the gas-phase dissociation SiHF2I⁺ → SiHFI⁺ + F by ωB97M-V//ωB97X-D3(BJ) (remark: not checked against measurements) -> dissociation energy (T = 0 K) 4.39 eV
the gas-phase dissociation ZnCl(NEtMe)⁺ → Zn(NEtMe)⁺ + Cl by ωB97M-V//ωB97X-D3(BJ) (remark: not checked against measurements) -> dissociation energy (T = 0 K) 4.05 eV
the gas-phase dissociation PHMe⁻ → PH + CH3⁻ by ωB97M-V//ωB97X-D3(BJ) (remark: not checked against measurements) -> dissociation energy (T = 0 K) 3.73 eV
gas-phase unimolecular decomposition of the CF3CF2CHF2 cation to the CHF2CF2 cation and neutral CF3, parent molecule: 1,1,1,2,2,3,3-heptafluoropropane by ωB97M-V//ωB97X-D3(BJ) (remark: not checked against measurements) -> dissociation energy (T = 0 K) 1.11 eV
gas-phase dissociation Co(allyl)(CO)3⁺ → Co(allyl)(CO)2⁺ + CO by ωB97M-V//ωB97X-D3(BJ) (remark: not checked against measurements; far from the other functionals; the double hybrid and the other functionals disagree) -> dissociation energy (T = 0 K) 0.69 eV
gas-phase dissociation SnCl3(NMe2)⁻ → SnCl2(NMe2) + Cl⁻ by ωB97M-V//ωB97X-D3(BJ) (remark: not checked against measurements) -> dissociation energy (T = 0 K) 1.70 eV
Cl⁻ + AlCl(NH3) dissociation channel of the weakly bound gas-phase adduct AlCl2(NH3)⁻ by ωB97M-V//ωB97X-D3(BJ) (remark: not checked against measurements) -> dissociation energy (T = 0 K) 1.51 eV
the gas-phase dissociation H2NO⁻ → NH2 + O⁻ by ωB97M-V//ωB97X-D3(BJ) (remark: not checked against measurements) -> dissociation energy (T = 0 K) 2.53 eV
the gas-phase dissociation Mg(OEt)2⁺ → Mg(OEt)⁺ + OEt by ωB97M-V//ωB97X-D3(BJ) (remark: not checked against measurements; a structure keeps a stray imaginary mode) -> dissociation energy (T = 0 K) 2.24 eV
gas-phase dissociation BCl2(NMe3)⁺ → BCl(NMe3)⁺ + Cl by ωB97M-V//ωB97X-D3(BJ) (remark: not checked against measurements) -> dissociation energy (T = 0 K) 5.33 eV
gas-phase dissociation BaMe2⁺ → BaMe⁺ + CH3 by ωB97M-V//ωB97X-D3(BJ) (remark: not checked against measurements) -> dissociation energy (T = 0 K) 0.40 eV
gas-phase decomposition of the Ga(OH)3⁻ anion to OH⁻ and neutral Ga(OH)2 by ωB97M-V//ωB97X-D3(BJ) (remark: not checked against measurements) -> dissociation energy (T = 0 K) 3.15 eV
gas-phase dissociation SiMe3(O2CH)⁺ → SiMe2(O2CH) + CH3⁺ by ωB97M-V//ωB97X-D3(BJ) (remark: not checked against measurements) -> dissociation energy (T = 0 K) 4.37 eV
anion dissociation (SBr2⁻ → SBr + Br⁻, gas phase) by ωB97M-V//ωB97X-D3(BJ) (remark: not checked against measurements) -> dissociation energy (T = 0 K) 0.91 eV
the gas-phase dissociation Ru(PhEt)(dmbd)⁺ → Ru(PhEt) + dmbd⁺, PhEt: ethylbenzene, dmbd: 2,3-dimethylbutadiene by ωB97M-V//ωB97X-D3(BJ) (remark: not checked against measurements; the double hybrid and the other functionals disagree) -> dissociation energy (T = 0 K) 5.91 eV
gas-phase dissociation SnCl4(NCMe)⁺ → SnCl3(NCMe) + Cl⁺, NCMe: acetonitrile by ωB97M-V//ωB97X-D3(BJ) (remark: not checked against measurements) -> dissociation energy (T = 0 K) 6.67 eV